As dangling bond (backed by one Al, one Ga and one In) with added S near the interface of Al$_{2}$O$_{3}$ on As-terminated In$_{0.5}$Ga$_{0.5}$As(001), 0.8 Å from interface 2 on the In$_{0.5}$Ga$_{0.5}$As side, bottom As-terminated In$_{0.5}$Ga$_{0.5}$As(001) surface in contact with Al$_{2}$O$_{3}$ | TASK (remark: one site in one model; shallow levels aren't counted; a lower structure may be missing; the passivant also bonds to other atoms; a nearby site is lower; a lower state of another sort isn't counted) | equilibrium trap charge state with the Fermi level at E$_{v}$ of In$_{0.5}$Ga$_{0.5}$As 0.00 e | stable charge state at the CBM of In$_{0.5}$Ga$_{0.5}$As -1 e
P vacancy near the interface of coherently strained In$_{0.5}$Ga$_{0.5}$As on InP(001), depth 8.2 Å in InP from interface 1, 4 In nearest neighbours | HISS (remark: one site in one model; shallow levels aren't counted) | equilibrium trap charge state with the Fermi level at E$_{v}$ of In$_{0.5}$Ga$_{0.5}$As 1 e | stable charge state at the CBM of In$_{0.5}$Ga$_{0.5}$As -1 e